[DFT (r2SCAN)] HfSc2Se4 (Cmmm): magnetization M = 0.00 μB/atom
[DFT (LDA)] CuCa (Pm-3m): magnetization M = 0.00 μB/atom
[DFT-PBEsol] LaRhZn2Al2 (Cmmm): magnetization M = 0.00 μB/atom
[DFT (r2SCAN)] Sn3SeS2 (P21/c): magnetization M = 0.00 μB/atom
[DFT (r2SCAN)] CuMg2AsS (P3m1): magnetization M = 0.00 μB/atom
[DFT (r2SCAN)] La2SiI (R-3m): magnetization M = 0.00 μB/atom
[DFT (r2SCAN)] PtPdSr6 (R-3): magnetization M = 0.00 μB/atom
[DFT (r2SCAN)] Rb2CaTe2O6 (R-3m): magnetization M = 0.00 μB/atom
[hybrid DFT (HSE06)] CsBrF4 (I4/mcm): magnetization M = 0.00 μB/atom
[r²SCAN+rVV10] KInGeTe4 (I-4): magnetization M = 0.00 μB/atom
[r²SCAN+rVV10] InPbI5 (I-4): magnetization M = 0.00 μB/atom
[DFT (r2SCAN)] Nb2BaO6 (Pbam): magnetization M = 0.00 μB/atom
[DFT (r2SCAN)] Hg4AcCs (P6/mmm): magnetization M = 0.00 μB/atom
[r²SCAN+rVV10] Ag2Te3S (P-3m1): magnetization M = 0.00 μB/atom
[DFT (r2SCAN)] SnPtCa (Pnma): magnetization M = 0.00 μB/atom
[DFT (r2SCAN)] BeNiTa4 (P4/mcc): magnetization M = 0.00 μB/atom